- Ba3Ag2P4 (space group C2/m, No. 12): optPBE-vdW calculated VBM–CBM gap 0.00 eV
- VCdBr4 (space group C2/m, No. 12), spins up-up-down: r2SCAN+D3(BJ) calculated VBM–CBM gap 1.83 eV
- ScGaO3 (space group Pmn21): r2SCANh calculated VBM–CBM gap 4.48 eV
- C4N5S3 (space group P-1, No. 2), at 1.5 GPa: r2SCAN+D3(BJ) calculated VBM–CBM gap 0.00 eV
- BaHgCu2P2 (space group P-3m1, No. 164): OFR2 calculated VBM–CBM gap 0.00 eV
- BeZn2Se2Te (space group P3m1, No. 156): PBEsol calculated VBM–CBM gap 0.70 eV
- Fe2Si (space group P-3m1), -1.6% uniaxial strain along [0001]: HSE06 calculated VBM–CBM gap 0.00 eV
- C8H6BrN (space group P-1, No. 2): SOGGA11 calculated VBM–CBM gap 3.61 eV